Simulation summary

With transition-state theory with Eckart tunneling on ωB97M-V//ωB97X-D3(BJ), we obtain for WOF4 + Al(C2H5)3 → WO(C2H5)F3 + Al(C2H5)2F (gas-phase ligand exchange) (remark: not checked against measurements; overstated, as the saddle lies below the reactants) a log10 of the fraction of collisions leading to reaction at 100 °C (high-pressure limit) of -1.2, a log10 of the fraction of collisions leading to reaction at 200 °C (high-pressure limit) of -2.2, a log10 of the fraction of collisions leading to reaction at 300 °C (high-pressure limit) of -2.8 and a log10 of the fraction of collisions leading to reaction at 400 °C (high-pressure limit) of -3.2.